Simulation summary

DFT-HSE06 run on AsCu3S4 (space group P-43m), biaxially strained by -1.6% in the (001) plane finished: density of states within about 0.2 eV of the Fermi level = 0.092 states/eV per atom
DFT (LDA) run on AlNb2Ti (space group P4_2/mmc), same cell size and shape as TiNb2Sn finished: density of states within about 0.2 eV of the Fermi level = 1.518 states/eV per atom
rev-vdW-DF2 run on Ta2Te3 (space group C2/m), (001) biaxial strain, ε_∥ = +1%, ε_⊥ = 0 finished: density of states within about 0.2 eV of the Fermi level = 0.445 states/eV per atom, energy relative to the unstrained cell = 1.294 meV/atom, mean in-plane stress, positive in tension = 0.841 GPa
BEEF-vdW run on Pt2SSe5Ta (space group P3m1) (remark: doubtful: it relaxed to a cell whose proportions differ from the given one's by over 8%) finished: density of states within about 0.2 eV of the Fermi level = 0.242 states/eV per atom